BEEF-vdW on rescaled rev-vdW-DF2 geometries predicts that atomic nitrogen occupying a subsurface interstice of silicon/titanium-terminated TiSi(210) (axes b < c < a, the most weakly bound atom of an adsorbed layer of 10.3 N atoms/nm² (10 per cell), with the others left on the surface, most stable site up to 2.15 Å deep) (remark: the same calculation in rev-vdW-DF2 missed its lab check on pure metals; the layer reconstructs the surface, and other reconstructions may be lower; reference state: metastable, as a structure with one of the layer's atoms under the surface lies lower) has an energy relative to the adsorbed state N* of -0.01 eV.
r²SCAN+rVV10 on rescaled rev-vdW-DF2 geometries predicts that atomic nitrogen occupying a subsurface interstice of silicon/titanium-terminated Ti5Si3(0001) (4.2 N/nm² adlayer (2 per cell), weakest-bound atom placed in its most stable position at most 2.15 Å beneath the surface, all others adsorbed) (remark: the same calculation in rev-vdW-DF2 missed its lab check on pure metals; the slab may have a lower magnetic state; reference state: metastable, as a structure with one of the layer's atoms under the surface lies lower) has an energy relative to the adsorbed state N* of -2.60 eV.
rev-vdW-DF2 gives atomic nitrogen occupying a subsurface interstice of aluminum/nickel-terminated NiAl(110) (nitrogen overlayer of 5.7 atoms/nm² (4 per cell), most loosely bound atom at its most stable interstitial site 2.15–4.3 Å deep, others left adsorbed) (remark: this method missed its lab check on pure metals) an energy relative to the adsorbed state N* of 0.36 eV.
RPBE on rescaled rev-vdW-DF2 geometries gives subsurface interstitial N under the Si-terminated C49-TiSi2(021) surface (axes a < c < b, the most weakly bound atom of an adsorbed layer of 9.8 N atoms/nm² (8 per cell), with the others left on the surface, most stable site up to 2.37 Å deep) (remark: the same calculation in rev-vdW-DF2 missed its lab check on pure metals; the real surface would probably be partly covered by its own adatoms; the layer reconstructs the surface, and other reconstructions may be lower; a whole plane shifted sideways, so it may depend on the slab's size; reference state: metastable, as a structure with one of the layer's atoms under the surface lies lower) an energy relative to the adsorbed state N* of -0.22 eV.